DFT results

Formula	Space group	System	Theory	Remark	Result
Nb2TaMo2W4	C2/m	-	r2SCAN+D3(BJ)	-	density of states within about 0.4 eV of the Fermi energy 0.461 states/eV per atom
Co2NiCuAl4	Amm2	-	LDA	-	density of states within about 0.4 eV of the Fermi energy 0.501 states/eV per atom
BaPdNiZn	R3m	(11-20)-oriented surface, 6.5 Å film	HSE06	doubtful: it includes the strain energy of another functional's geometry	specific surface energy 0.83 J/m2
Co4CuSe8	F-43m	(001)-oriented surface, 14.6 Å film	r2SCAN+rVV10	-	density of states within about 0.2 eV of the Fermi energy 0.499 states/eV per atom